DFT results

formula  symmetry  case  functional  remark  result
Co2Ni3Al5  C2/m, monoclinic  -  OFR2  -  average DOS within approximately ±0.4 eV of the Fermi level 0.590 states/eV per atom
Zr3N  R-3c, rhombohedral  -  GGA-PBEsol  -  mean atomic volume 18 Å³/atom
Mg2RuIn  P6_3/mmc, hexagonal  (0001) face, t_film = 12.5 Å  rMS-RPBEl  -  work function φ 3.2 eV
V8Al  I4/mmm  (110) surface, 12.6 Å film  GGA-PBEsol  -  work function φ 4.9 eV
Co2FeAl  Fm-3m  Ge substituting for Al, 1 in 8  r²SCAN  -  lattice constant a 5.663 Å; mean dopant–neighbour distance over the 8 closest atoms 2.440 Å; change in average atomic volume 0.225 %
zirconium trisulfide  P2_1/m, monoclinic  Ga-on-S substitution (Ga_S) (site 2 of 3), 1 in every 36 substituted  PET-OMat-S+D3(BJ) (machine-learned potential)  -  energy of substitution 1.0 eV
Al5P4As  Cm, monoclinic  neutral vacancy on the P sublattice (V_P) (site 3 of 4), 50-atom supercell  HSE  -  mean outward NN displacement Δr around the defect -0.166 Å; max. displacement of host atoms 0.468 Å
Ba5Al5P  P-6m2, hexagonal  neutral P antisite on the Al site (P_Al) (6-fold site), 44-atom supercell  HSE  -  average DOS within approximately ±0.4 eV of the Fermi level 0.361 states/eV per atom
Cs2WClBr5  I4mm, tetragonal  Na-on-Cs substitution (Na_Cs), 1 in every 8 substituted  optB88-vdW  -  average DOS within approximately ±0.4 eV of the Fermi level 0.842 states/eV per atom
L10 CoPt  P4/mmm, tetragonal  In-on-Pt substitution (In_Pt), 1 in every 16 substituted  optPBE-vdW  -  average DOS within approximately ±0.4 eV of the Fermi level 1.252 states/eV per atom; spin polarization near the Fermi level -62.44 %; total spin magnetic moment of the cell 34.59 μB; maximum local spin moment 1.862 μB
Ba4SnPbBi5  Pm  -  HSE  -  calculated band gap Eg 0.0 eV
Zr4CoPt  P4/mcc, tetragonal  (101) face, t_film = 4.1 Å  DFT-LDA  doubtful: it includes the strain energy of another functional's geometry  E_surf 2.2 J m⁻²
Ag7Al  P-1, triclinic  neutral interstitial N atom (N_i), 24-atom supercell  r²SCAN  -  average DOS within approximately ±0.4 eV of the Fermi level 0.255 states/eV per atom
Ru4Rh3Ni  P-6m2, hexagonal  -  GGA-PBEsol  -  average DOS within approximately ±0.2 eV of the Fermi level 1.162 states/eV per atom; Voigt–Reuss–Hill shear modulus 146.1 GPa; Hill Young's modulus EH 378.2 GPa; elastic stiffness constant C11 539.6 GPa; elastic stiffness constant C12 198.5 GPa; elastic stiffness constant C13 179.8 GPa
Ge3SSeTe  Cm, monoclinic  -  PET-OMat-S (machine-learned potential)  -  mean atomic volume 25 Å³/atom
NbMoS2Se2  Cm  sheet, 1 layer  r2SCAN+D3(BJ)  doubtful  work function φ 5.7 eV
Ti8C2N3  C2/m, monoclinic  (110) face, t_film = 10.2 Å  r²SCAN  -  E_surf 2.6 J m⁻²
AcCuF6  R-3m, rhombohedral  (11-20) face, t_film = 3.6 Å  HSE  -  conduction band minimum below the vacuum level 6.7 eV
CsCuAs  C2/m, monoclinic  (010) face, t_film = 6.2 Å  GGA-PBEsol  -  E_vac − E_VBM 3.2 eV
Fe4Pt3Pd2  C2/m  (001) surface, 15.3 Å film  PBEsol+DMFT  -  largest lasting magnetic moment of any d shell in the paramagnetic regime 3.006 μB; highest instantaneous on-site magnetic moment of the d electrons 3.115 μB
Ca2LaBiO6  R-3, rhombohedral  -  r2SCAN+D3(BJ)-ATM  -  calculated band gap Eg 2.9 eV
tetragonal dichromium boride  -  Co-on-Cr substitution (Co_Cr), 1 in every 16 substituted  GGA-PBEsol  -  energy of substitution 0.2 eV
Ti2Sn  P6_3/mmc, hexagonal  Pb-on-Ti substitution (Pb_Ti) (11-fold site), 1 in every 24 substituted  HSE  -  energy of substitution 3.2 eV
MgB2F8  C2/m  sheet, 1 layer  HSE12s  -  calculated lowest direct bandgap 11.34 eV
Pt3Cu2  P4/m, tetragonal  neutral vacancy on the Pt sublattice (V_Pt) (next to 6 Cu and 6 Pt), 30-atom supercell  AM05  -  average DOS within approximately ±0.4 eV of the Fermi level 0.947 states/eV per atom
HfNbSn  I4/mmm, tetragonal  -  SevenNet-0 (machine-learned potential)  -  mean atomic volume 21 Å³/atom
Ti4MoWP4  P4/m, tetragonal  -  GGA-PBEsol  -  vL (polycrystal) 6.927 km/s; aggregate shear-wave velocity VS 3.946 km/s; Debye temperature (elastic) 544.8 K
MgPdCuO4  Imma  Au substituting for Cu, 1 in 4  HISS  doubtful: the moment doesn't fit the electron count, so bands are partly filled on this k-mesh  calculated maximum bandgap in the neighbourhood of the Fermi energy 2.552 eV; calculated E_LUMO − E_HOMO 0.000 eV; total spin magnetic moment of the cell 2.5 μB; maximum local spin moment 0.802 μB
pyrite-type GeN2  -  Ta-on-Ge substitution (Ta_Ge), 1 in every 8 substituted  r²SCAN  doubtful  maximum local spin moment 0.476 μB
Ni3GeSe4  I-42m  (100) surface, 13.4 Å film  HSE  -  average DOS within approximately ±0.2 eV of the Fermi level 0.458 states/eV per atom
monoclinic lead selenate  -  (001) face, t_film = 7.0 Å  rev-vdW-DF2  -  E_vac − E_VBM 7.7 eV
Bi2Sb2Se3Te3  P2/m, monoclinic  two-dimensional structure, thickness 1 layer  HSE06+D3  -  calculated lowest direct bandgap 1.150 eV